First-principles data

According to rVV10, H₂Cd₂O₃ [P3̄m1] has a lowest optical phonon at the zone centre (negative if imaginary) of 65.63 cm⁻¹. At the SevenNet-l3i5 (machine-learned potential) level, Cs2AuCl [P4/mmm] shows a lowest optical phonon at the zone centre (negative if imaginary) of 28.79 cm⁻¹. According to DFT-PBEsol, MoNi₃Zn₂ [P4/mmm] has a lowest optical phonon at the zone centre (negative if imaginary) of 108.2 cm⁻¹. According to rev-vdW-DF2, CuZnGe [F4̄3m] (with the lattice vectors of AuZnGe) has a lowest optical phonon at the zone centre (negative if imaginary) of 105.9 cm⁻¹.